Calculated properties

orthorhombic intermetallic Cs$_2$Ba$_8$Pt$_3$Au$_7$ [No. 38] | PBE | atomic volume: 35 Å3/atom
trigonal Ti$_2$In$_2$N (titanium indium nitride) [No. 164] | r2SCAN | atomic volume: 16 Å3/atom